{"compound": "Be1 Hg3 Te4", "space_group": "P4̄3m", "method": "r2SCAN+rVV10 and r2SCAN", "maximum energy harvesting figure of merit [GPa]": 0.07}
{"compound": "ABW-type LiZnPO₄·H₂O", "method": "r2SCAN", "maximum energy harvesting figure of merit [GPa]": 1.4}
{"compound": "Rb2S5", "space_group": "P212121", "method": "r2SCAN+rVV10 and r2SCAN", "maximum energy harvesting figure of merit [GPa]": 0.12}
{"compound": "O9 Pb3 Ti1 Zr2", "space_group": "P3m1", "method": "r2SCAN", "maximum energy harvesting figure of merit [GPa]": 97.3}
{"compound": "Fe3 O6 Rb5", "space_group": "I4̄2d", "method": "r2SCAN+U and HSE06", "maximum energy harvesting figure of merit [GPa]": 0.12}
{"compound": "Ge2 P2 S6", "space_group": "Pc", "method": "r2SCAN+rVV10 and r2SCAN", "maximum energy harvesting figure of merit [GPa]": 1.7}
{"compound": "Cs3VO(CO3)(O2)2", "space_group": "Cm", "method": "r2SCAN", "maximum energy harvesting figure of merit [GPa]": 0.81}